Computed values

SiO2(101) surface (α-cristobalite) bearing 4.9 OH/nm² as single silanols, reaction O-Ni(dmap)* + H2O → O-Ni(OH)* + Hdmap (co-reactant's ligand exchange; following O-H* + Ni(dmap)2 → O-Ni(dmap)* + Hdmap; the grafted Ni is bonded to one O of the surface; dmap = 1-dimethylamino-2-propoxo), periodic surface cell, 1.63 nm² / transition-state theory on HSE06-D3(BJ)//r2SCAN+rVV10 (remark: r2SCAN+rVV10 missed its lab check on barriers; a higher saddle may lie on the way; the products lie above the transition state; the reference surface isn't in its lowest form; the reference surface relaxed to a lower form) / log10 of the rate constant of crossing the barrier in s⁻¹ (from the adsorbed state, 300 °C) 8.6 / log10 of the rate constant of crossing the barrier in s⁻¹ (from the adsorbed state, 400 °C) 9.2
O(2×1)/Mo(110) with threefold-hollow adsorption at θ_O = 0.5, surface Mo atom (bonded to 2 O and 10 Mo, and to O of the adsorbate; 1.1 Å below the adsorbate-free surface's top heavy atom) beside reacted BuPO3H2 (split into C4H10O3P (on Mo) and H (on O)), at a coverage of 0.55/nm² / RPBE ΔSCF on r2SCAN+rVV10 geometries (remark: its lab check passed, but had no case like this; other products may be lower) / core-level Mo 3d5/2 binding energy (from the Fermi level, calibrated to one measured line) 228.33 eV / core-level Mo 3d5/2 binding-energy shift (relative to the substrate's own line) 0.43 eV
CCO adsorbed on Rh(211) precovered with 3.7 CHC per nm², 1.07 nm² cell / RPBE//rev-vdW-DF2 (remark: the same calculation in rev-vdW-DF2 missed its lab check on clean surfaces) / formation energy (against CH4(g), H2O(g) and H2(g)) 3.67 eV / change in adsorption energy from the clean surface (positive if weaker) 0.37 eV
YAG (Al5O12Y3) (Ia-3d, cubic), Cr_Al center, Wyckoff 16a site, 6-fold coordinated by O, mean neighbour distance 1.92 Å / r2SCAN with HSE06 band edges (remark: a charge may not be stable; the carriers may be the host's own; this method missed its lab check) / highest stable charge 3 e
SiMe3Cl adsorbed on β-Si3N4(0001) with 6.0 Si-H and 6.0 NH per nm², coverage 0.67 per nm², intact / rev-vdW-DF2//r2SCAN+rVV10 (remark: not checked against measurements) / adsorption energy (negative if bound) -0.46 eV
Ru2Al3 (I4/mmm), Pt on Al's site, the lowest of the inequivalent sites, rich limits set by the pure elements or spontaneous vacancies, ignoring other compounds / PBEsol on r2SCAN geometries (remark: not checked against measurements) / solution energy (Ru-rich, Pt from bulk Pt) 0.25 eV / solution energy (Al-rich, Pt from bulk Pt) 1.37 eV
Si(110) covered with hydrogen except at the reacting site, band of the Si-H stretch of SiH bonded to three Si (2 modes per cell) at the reacting site before the step Br* + H* → HBr(g) (at two bonded surface atoms (Ge-Br and Ge-H)), supercell cross-section 1.3 nm² / GGA-PBEsol (remark: not checked against measurements; rough, from few k-points) / infrared intensity (per cell, summed over both in-plane directions) 37 km/mol
baddeleyite-type HfO2, nearest-neighbor Mg_Hf–S_O pair, charge +2, at a 3-fold site of O, C1 symmetry, local vibrational mode: the highest of 2, mainly a stretch of O-S / r²SCAN (remark: its lab check passed, but had no case like this) / harmonic wavenumber 930 cm-1 / harmonic wavenumber (³⁴S in place of ³²S at the defect's S) 923 cm-1 / harmonic wavenumber (¹⁸O in place of ¹⁶O at an O 1.57 Å from the defect's S) 895 cm-1
amorphous In-Ga-O with In:Ga = 1:5, O atom (bonded to 2 In and 1 Ga; 3.79 Å from the defect) at an O vacancy (charge +2; the missing O was bonded to 3 Ga; nearest metals Ga at 2.2 Å, Ga at 2.6 Å, Ga at 2.9 Å, Ga at 3.1 Å and Ga at 3.1 Å) / r²SCAN (remark: not checked against measurements; a learned potential made the glass; without the cell's charged background, about 0.2 eV higher per unit of positive charge; with the core hole its sign may differ) / initial-state O 1s binding-energy shift (relative to its element's mean in the defect-free film) -0.04 eV / initial-state O 1s binding-energy shift (relative to the same atom without the defect) -0.03 eV
B2Zr (P6/mmm, hexagonal), vacancy-assisted Sc migration, at a Zr lattice site with a paired Zr vacancy, rich limits bounded by the pure elements or by spontaneously forming vacancies, no competing compounds included / RPBE on r2SCAN geometries (remark: the same calculation in r2SCAN missed its lab check; may not be converged with the cell's size; diffusion in real samples may be far faster) / activation energy of diffusion with equilibrium vacancies (Zr-rich) 10.91 eV / activation energy of diffusion with equilibrium vacancies (B-rich) 7.92 eV
bare Cu(100), C atom (in CH3; bonded to 3 H, and to 2 Cu of the surface) of the adsorbed product of the step AlMe3 → AlMe2* + Me*, coverage 0.99 per nm² / r2SCAN ΔSCF on r2SCAN+rVV10 geometries (remark: its lab check passed, but had no case like this; the product may have lower forms) / core-level C 1s binding energy (from the Fermi level, calibrated to one measured line) 283.30 eV
clean Ge(111)-2×2 with adatoms, reaction AlCl3(g) → AlCl2* + Cl* (dissociative adsorption; AlCl2 goes to the Ge rest atom and Cl to the Ge adatom) at an adatom and the nearest rest atom (bare Ge and bare Ge), 1.66 nm² cell / HSE06-D3(BJ)//r2SCAN+rVV10 (remark: not checked against measurements) / adsorption energy before reaction (negative if bound) -1.86 eV / reaction energy (from the separated reactants to the product) -1.06 eV